the formation of [In(H2PO4)(H2O)5]²⁺ from [In(H2O)6]³⁺ and H2PO4⁻ in aqueous solution with release of H2O (ligand, in any protonation state: phosphate) was studied in r2SCAN-D4/SMD//B3LYP-D4 with 12 explicit outer waters (remark: the same calculation in ωB97M-V/SMD missed its lab check; the method's mean absolute error on like measurements is 1.9 log units), where its log10 of the complex formation constant at 25 °C equals 1.2.
the displacement of H2O from [Cr(H2O)6]³⁺ by C2H3N3 to form [Cr(C2H3N3)(H2O)5]³⁺ in aqueous solution (ligand, in any protonation state: 1,2,4-triazole) was studied in r2SCAN-D4/SMD//B3LYP-D4 with 12 explicit outer waters (remark: the same calculation in ωB97M-V/SMD missed its lab check; the method's mean absolute error on like measurements is 1.9 log units), where its log10 of the complex formation constant at 25 °C equals 3.7.
the aqueous equilibrium [CdCl3(H2O)3]⁻ + Cl⁻ ⇌ [CdCl4]²⁻ + 3 H2O was studied in PBE0-D3(BJ)/SMD//B3LYP-D4 with 12 explicit outer waters (remark: the same calculation in ωB97M-V/SMD missed its lab check; the method's mean absolute error on like measurements is 2.2 log units), where its log10 of the complex formation constant at 25 °C equals 0.9.
the aqueous equilibrium [RuF(H2O)5]²⁺ + F⁻ ⇌ [RuF2(H2O)4]⁺ + H2O was studied in r2SCAN-D4/SMD//B3LYP-D4 with no outer waters (remark: the same calculation in ωB97M-V/SMD missed its lab check; the method's mean absolute error on like measurements is 8.8 log units), where its log10 of the complex formation constant at 25 °C equals 19.9.
the reaction of [Pb(H2O)6]²⁺ with C2O4²⁻ in water to give [Pb(C2O4)(H2O)2] and 4 H2O (ligand, in any protonation state: oxalate) was studied in PBE0-D3(BJ)/SMD//B3LYP-D4 with no outer waters (remark: the same calculation in ωB97M-V/SMD missed its lab check; the method's mean absolute error on like measurements is 8.8 log units), where its log10 of the complex formation constant at 25 °C equals 15.9.
Within ωB97M-V/SMD//B3LYP-D4 with no outer waters, the aqueous equilibrium [GaF5]²⁻ + F⁻ ⇌ [GaF6]³⁻ (remark: this method missed its lab check; the method's mean absolute error on like measurements is 8.1 log units) is found to have a log10 of the complex formation constant at 25 °C of 4.0 and a ΔG° of reaction at 25 °C of -23.1 kJ mol⁻¹.
the addition of NH3 to [Cu(NH3)5]²⁺ to form [Cu(NH3)6]²⁺ in aqueous solution was studied in r2SCAN-D4/SMD//B3LYP-D4 with 12 explicit outer waters (remark: the same calculation in ωB97M-V/SMD missed its lab check; the method's mean absolute error on like measurements is 1.9 log units), where its log10 of the complex formation constant at 25 °C equals -3.0.
Within LC-ωPBE-D3(BJ)/SMD//B3LYP-D4 with no outer waters, the complexation equilibrium [HfCl5(H2O)]⁻(aq) + Cl⁻(aq) ⇌ [HfCl6]²⁻(aq) + H2O (remark: the same calculation in ωB97M-V/SMD missed its lab check; the method's mean absolute error on like measurements is 8.8 log units) is found to have a log10 of the complex formation constant at 25 °C of 5.2.
the complexation reaction [Ga(H2O)6]³⁺ + H2P2O7²⁻ = [Ga(H2P2O7)(H2O)4]⁺ + 2 H2O in water (ligand, in any protonation state: pyrophosphate) was studied in ωB97M-V/SMD//B3LYP-D4 with no outer waters (remark: this method missed its lab check; the method's mean absolute error on like measurements is 8.1 log units), where its log10 of the complex formation constant at 25 °C equals 20.6 and its ΔG° of reaction at 25 °C equals -117.7 kJ mol⁻¹.
Within PBE0-D3(BJ)/SMD//B3LYP-D4 with 12 explicit outer waters, the reaction [Ni(H2O)6]²⁺ + C2H7NO ⇌ [Ni(C2H7NO)(H2O)4]²⁺ + 2 H2O in aqueous solution (ligand, in any protonation state: ethanolamine) (remark: the same calculation in ωB97M-V/SMD missed its lab check; the method's mean absolute error on like measurements is 2.2 log units) is found to have a log10 of the complex formation constant at 25 °C of 7.8.
the reaction of [Fe(H2O)6]²⁺ with C3H2O4²⁻ in water to give [Fe(C3H2O4)(H2O)4] and 2 H2O (ligand, in any protonation state: malonate) was studied in PBE0-D3(BJ)/SMD//B3LYP-D4 with 12 explicit outer waters (remark: the same calculation in ωB97M-V/SMD missed its lab check; the method's mean absolute error on like measurements is 2.2 log units), where its log10 of the complex formation constant at 25 °C equals 6.7.
the formation of [Ga(C2H3O2)(H2O)5]²⁺ from [Ga(H2O)6]³⁺ and C2H3O2⁻ in aqueous solution with release of H2O (ligand, in any protonation state: acetate) was studied in DLPNO-CCSD(T)/CBS//B3LYP-D4 plus ωB97M-V/SMD solvation with no outer waters (remark: the same calculation in ωB97M-V/SMD missed its lab check; the method's mean absolute error on like measurements is 9.5 log units), where its log10 of the complex formation constant at 25 °C equals 15.1.